Simulation summary

Within rev-vdW-DF2, CoPd2PtTe6 [R-3, No. 148] (at p = 2 GPa) (remark: doubtful) is found to have a density of states within about 0.2 eV of the Fermi level of 0.486 states/eV per atom. Mn5Fe [Cm, No. 8] ((100)-plane biaxial strain: -1.6%) was studied in HSE (remark: doubtful: the cells may differ in a second way, such as a distortion that only some of them made, so their differences needn't come from the stated change), where its density of states within about 0.2 eV of the Fermi level equals 0.518 states/eV per atom, its energy relative to the unstrained cell equals 10.12 meV/atom and its mean in-plane stress, positive in tension equals -7.500 GPa. Within r²SCAN, Lu4AuCu2Ga [R-3m, No. 166] (using the Sc4AuCu2Ga cell parameters) is found to have a density of states within about 0.2 eV of the Fermi level of 0.537 states/eV per atom, a shear modulus (Hill average) of 50.35 GPa, a Young's modulus (Hill average) of 134.9 GPa, an elastic constant C11 of 220.3 GPa, an elastic constant C12 of 105.9 GPa and an elastic constant C13 of 94.06 GPa. Within r²SCAN, Ti2CoCuAl4 [R-3m, No. 166] ((11-20)-plane biaxial strain: -1%) is found to have a density of states within about 0.2 eV of the Fermi level of 0.719 states/eV per atom, an energy relative to the unstrained cell of 1.132 meV/atom and a mean in-plane stress, positive in tension of -1.452 GPa. Within MGGAC, BaPt2P [I41/amd, No. 141] is found to have a density of states within about 0.2 eV of the Fermi level of 0.270 states/eV per atom. Within GGA-PBEsol, Ir4Al5Ge [Cmmm, No. 65] is found to have a density of states within about 0.2 eV of the Fermi level of 0.523 states/eV per atom. Ga2Te5 [C2/m] was studied in GGA-PBEsol, where its density of states within about 0.2 eV of the Fermi level equals 0.440 states/eV per atom. V3Al2C2N3 [R3m] was studied in TASK, where its density of states within about 0.2 eV of the Fermi level equals 0.363 states/eV per atom.